atomic Cl on Si-terminated IrSi(011) (axes b < a < c) by RPBE//rev-vdW-DF2 (remark: the same calculation in rev-vdW-DF2 missed its lab check on binding energies) -> harmonic free energy of adsorption at 10 Pa (200 °C) -2.31 eV, harmonic free energy of adsorption at 10 Pa (300 °C) -2.11 eV, harmonic free energy of adsorption at 10 Pa (400 °C) -1.91 eV
CH₃CCH on Ir(111) by optB88-vdW//rev-vdW-DF2 (remark: the same calculation in rev-vdW-DF2 missed its lab check on binding energies) -> harmonic free energy of adsorption at 10 Pa (200 °C) -1.57 eV, harmonic free energy of adsorption at 10 Pa (300 °C) -1.30 eV, harmonic free energy of adsorption at 10 Pa (400 °C) -1.03 eV
CH₃F(ads) on Mo₃Si(110) with Si termination by r2SCAN+rVV10//rev-vdW-DF2 (remark: the same calculation in rev-vdW-DF2 missed its lab check on binding energies) -> harmonic free energy of adsorption at 10 Pa (200 °C) 0.67 eV, harmonic free energy of adsorption at 10 Pa (300 °C) 0.87 eV, harmonic free energy of adsorption at 10 Pa (400 °C) 1.07 eV
SiCl₃I(ads) on TaSi₂(101̄2) with Si termination by r2SCAN+rVV10//rev-vdW-DF2 (remark: the same calculation in rev-vdW-DF2 missed its lab check on binding energies) -> harmonic free energy of adsorption at 10 Pa (200 °C) 0.79 eV, harmonic free energy of adsorption at 10 Pa (300 °C) 1.04 eV, harmonic free energy of adsorption at 10 Pa (400 °C) 1.29 eV
H₂ adsorbate on the Al/Sc-terminated Al₃Sc(111) facet by rev-vdW-DF2 (remark: this method missed its lab check on binding energies) -> harmonic free energy of adsorption at 10 Pa (200 °C) 0.66 eV, harmonic free energy of adsorption at 10 Pa (300 °C) 0.84 eV, harmonic free energy of adsorption at 10 Pa (400 °C) 1.02 eV
HCHO(ads) on Mo₅Si₃(110) with Si termination by r2SCAN+rVV10//rev-vdW-DF2 (remark: the same calculation in rev-vdW-DF2 missed its lab check on binding energies) -> harmonic free energy of adsorption at 10 Pa (200 °C) -0.74 eV, harmonic free energy of adsorption at 10 Pa (300 °C) -0.47 eV, harmonic free energy of adsorption at 10 Pa (400 °C) -0.20 eV
adsorbed MoCl₃ on β-phase Mo₂N(001) with a mixed Mo–N termination by RPBE//rev-vdW-DF2 (remark: the same calculation in rev-vdW-DF2 missed its lab check on binding energies; some starts fell apart, so it may be short-lived) -> harmonic free energy of adsorption at 10 Pa (200 °C) -1.93 eV, harmonic free energy of adsorption at 10 Pa (300 °C) -1.64 eV, harmonic free energy of adsorption at 10 Pa (400 °C) -1.35 eV
Al(N(CH₃)₂)Cl₂ adsorbed on Al/Co-terminated CoAl(110) by RPBE//rev-vdW-DF2 (remark: the same calculation in rev-vdW-DF2 missed its lab check on binding energies; some starts fell apart, so it may be short-lived) -> harmonic free energy of adsorption at 10 Pa (200 °C) 0.48 eV, harmonic free energy of adsorption at 10 Pa (300 °C) 0.77 eV, harmonic free energy of adsorption at 10 Pa (400 °C) 1.05 eV
SiF₂ on Mo(110) by optB88-vdW//rev-vdW-DF2 (remark: the same calculation in rev-vdW-DF2 missed its lab check on binding energies) -> harmonic free energy of adsorption at 10 Pa (200 °C) -1.10 eV, harmonic free energy of adsorption at 10 Pa (300 °C) -0.85 eV, harmonic free energy of adsorption at 10 Pa (400 °C) -0.61 eV
IrF₃ adsorbate on the Al/Ir-terminated IrAl(110) facet by rev-vdW-DF2 (remark: this method missed its lab check on binding energies) -> harmonic free energy of adsorption at 10 Pa (200 °C) -3.89 eV, harmonic free energy of adsorption at 10 Pa (300 °C) -3.60 eV, harmonic free energy of adsorption at 10 Pa (400 °C) -3.30 eV
Rh(acac)(cod) adsorbed on Rh(211), acac: acetylacetonate, cod: 1,5-cyclooctadiene by optB88-vdW//rev-vdW-DF2 (remark: the same calculation in rev-vdW-DF2 missed its lab check on binding energies) -> harmonic free energy of adsorption at 10 Pa (200 °C) -1.54 eV, harmonic free energy of adsorption at 10 Pa (300 °C) -1.21 eV, harmonic free energy of adsorption at 10 Pa (400 °C) -0.89 eV
CpH(ads) on Ru(101̄1) by RPBE//rev-vdW-DF2 (remark: the same calculation in rev-vdW-DF2 missed its lab check on binding energies; some starts fell apart, so it may be short-lived) -> harmonic free energy of adsorption at 10 Pa (200 °C) 0.25 eV, harmonic free energy of adsorption at 10 Pa (300 °C) 0.53 eV, harmonic free energy of adsorption at 10 Pa (400 °C) 0.82 eV
Al(N(CH3)2)2(CH3) adsorbed on Al-terminated γ-TiAl(110) by RPBE//rev-vdW-DF2 (remark: the same calculation in rev-vdW-DF2 missed its lab check on binding energies) -> harmonic free energy of adsorption at 10 Pa (200 °C) 0.45 eV, harmonic free energy of adsorption at 10 Pa (300 °C) 0.78 eV, harmonic free energy of adsorption at 10 Pa (400 °C) 1.11 eV
CH₃CH₂CH₃(ads) on NiSi₂(111) with Si termination by rev-vdW-DF2 (remark: this method missed its lab check on binding energies) -> harmonic free energy of adsorption at 10 Pa (200 °C) 0.80 eV, harmonic free energy of adsorption at 10 Pa (300 °C) 1.01 eV, harmonic free energy of adsorption at 10 Pa (400 °C) 1.22 eV
Si(CH₃)₃(OC(CF₃)(CHC(CF₃)(O)))/Cu(111) adsorption system by optB88-vdW//rev-vdW-DF2 (remark: the same calculation in rev-vdW-DF2 missed its lab check on binding energies) -> harmonic free energy of adsorption at 10 Pa (200 °C) 0.51 eV, harmonic free energy of adsorption at 10 Pa (300 °C) 0.83 eV, harmonic free energy of adsorption at 10 Pa (400 °C) 1.14 eV
O₂ adsorbate on the Si termination of HfSi(210) (axis convention b < c < a) by r2SCAN+rVV10//rev-vdW-DF2 (remark: the same calculation in rev-vdW-DF2 missed its lab check on binding energies; some starts fell apart, so it may be short-lived) -> harmonic free energy of adsorption at 10 Pa (200 °C) -1.58 eV, harmonic free energy of adsorption at 10 Pa (300 °C) -1.34 eV, harmonic free energy of adsorption at 10 Pa (400 °C) -1.10 eV
CO2 adsorbed on Ni/Si-terminated NiSi(010) (axes b < a < c) by RPBE//rev-vdW-DF2 (remark: the same calculation in rev-vdW-DF2 missed its lab check on binding energies) -> harmonic free energy of adsorption at 10 Pa (200 °C) 0.76 eV, harmonic free energy of adsorption at 10 Pa (300 °C) 1.00 eV, harmonic free energy of adsorption at 10 Pa (400 °C) 1.24 eV
HMe-amd adsorbed on Al/Ni-terminated NiAl(110), HMe-amd: N,N'-dimethylacetamidine by optB88-vdW//rev-vdW-DF2 (remark: the same calculation in rev-vdW-DF2 missed its lab check on binding energies) -> harmonic free energy of adsorption at 10 Pa (200 °C) 0.20 eV, harmonic free energy of adsorption at 10 Pa (300 °C) 0.52 eV, harmonic free energy of adsorption at 10 Pa (400 °C) 0.84 eV
ring-closed CH₂CH₂CH₂CHCH adsorbed on the aluminum-terminated (110) face of Al₃Ta by optB88-vdW//rev-vdW-DF2 (remark: the same calculation in rev-vdW-DF2 missed its lab check on binding energies) -> harmonic free energy of adsorption at 10 Pa (200 °C) 0.62 eV, harmonic free energy of adsorption at 10 Pa (300 °C) 0.89 eV, harmonic free energy of adsorption at 10 Pa (400 °C) 1.16 eV
AlH2Cp adsorbed on Al/Rh-terminated RhAl(110) by RPBE//rev-vdW-DF2 (remark: the same calculation in rev-vdW-DF2 missed its lab check on binding energies; some starts fell apart, so it may be short-lived) -> harmonic free energy of adsorption at 10 Pa (200 °C) -0.33 eV, harmonic free energy of adsorption at 10 Pa (300 °C) -0.03 eV, harmonic free energy of adsorption at 10 Pa (400 °C) 0.27 eV
CH3CCH adsorbed on Si-terminated MnP-type RhSi(011) (axes b < a < c) by RPBE//rev-vdW-DF2 (remark: the same calculation in rev-vdW-DF2 missed its lab check on binding energies) -> harmonic free energy of adsorption at 10 Pa (200 °C) 0.07 eV, harmonic free energy of adsorption at 10 Pa (300 °C) 0.34 eV, harmonic free energy of adsorption at 10 Pa (400 °C) 0.61 eV
AlH₂F(ads) on Al₃Ti(110) with Al termination by RPBE//rev-vdW-DF2 (remark: the same calculation in rev-vdW-DF2 missed its lab check on binding energies) -> harmonic free energy of adsorption at 10 Pa (200 °C) -0.10 eV, harmonic free energy of adsorption at 10 Pa (300 °C) 0.16 eV, harmonic free energy of adsorption at 10 Pa (400 °C) 0.41 eV
ZrI4 adsorbed on Si-terminated ZrSi2(021) (axes c < a < b) by optB88-vdW//rev-vdW-DF2 (remark: the same calculation in rev-vdW-DF2 missed its lab check on binding energies; some starts fell apart, so it may be short-lived) -> harmonic free energy of adsorption at 10 Pa (200 °C) -0.86 eV, harmonic free energy of adsorption at 10 Pa (300 °C) -0.59 eV, harmonic free energy of adsorption at 10 Pa (400 °C) -0.31 eV
NH₃ adsorbed on Ru/Si-terminated CsCl-type RuSi(110) by optB88-vdW//rev-vdW-DF2 (remark: the same calculation in rev-vdW-DF2 missed its lab check on binding energies) -> harmonic free energy of adsorption at 10 Pa (200 °C) 0.17 eV, harmonic free energy of adsorption at 10 Pa (300 °C) 0.39 eV, harmonic free energy of adsorption at 10 Pa (400 °C) 0.60 eV